Cu2Mg(PO4)2 (P-1, No. 2) by r²SCAN+U -> bulk modulus 102 GPa
huntite-type SmAl3(BO3)4 by r²SCAN+rVV10 -> bulk modulus 207 GPa
Mg3MnTe4 (P-3m1) by r²SCAN+rVV10 -> bulk modulus 53 GPa
Mn3Ga4 (C2/m, No. 12) by r2SCAN meta-GGA -> bulk modulus 78 GPa
ZrNiIr (Imma, No. 74) by r2SCAN meta-GGA -> bulk modulus 224 GPa
Ba3Sb2S7 (C2/c, No. 15) by r²SCAN+rVV10 -> bulk modulus 29 GPa
Hf9W4Se (P63/mmc, No. 194) by r2SCAN meta-GGA -> bulk modulus 141 GPa
Y3CTe (Cmcm, No. 63) by r2SCAN meta-GGA -> bulk modulus 74 GPa
A15 Zr3Au by r2SCAN meta-GGA -> bulk modulus 124 GPa
BiCdO2Cl (P21/m, No. 11) by r²SCAN+D4 -> bulk modulus 55 GPa
orthorhombic palladium diselenide by r²SCAN+rVV10 -> bulk modulus 45 GPa
NiOsF6 (R-3, No. 148) by r2SCAN meta-GGA -> bulk modulus 43 GPa
LuHf4N5 (I4/m, No. 87) by r2SCAN meta-GGA -> bulk modulus 265 GPa
LaY3Sc4O12 (Pm, No. 6) by r²SCAN+rVV10 -> bulk modulus 179 GPa
ZrRhCu (Cmcm) by r2SCAN meta-GGA -> bulk modulus 168 GPa
ordered Mg0.75Cd0.25O (Pmn21, No. 31) by r2SCAN meta-GGA -> bulk modulus 120 GPa
La2ZnPdO6 (P21/c, No. 14) by r2SCAN meta-GGA -> bulk modulus 160 GPa
NaFeSnO4 (Pmc21, No. 26) by r²SCAN+U -> bulk modulus 139 GPa
Sc4CoPt (I422, No. 97) by r2SCAN meta-GGA -> bulk modulus 90 GPa
YMnIr (Imma, No. 74) by r2SCAN meta-GGA -> bulk modulus 128 GPa
YMo2SbO9 (C2/c, No. 15) by r²SCAN+rVV10 -> bulk modulus 52 GPa
Cd2MnTe3 (Imm2, No. 44) by r2SCAN meta-GGA -> bulk modulus 40 GPa
InSiTe3 (R-3, No. 148) by r²SCAN+rVV10 -> bulk modulus 27 GPa
CaSc2O4 (Fd-3m) by r²SCAN+U -> bulk modulus 145 GPa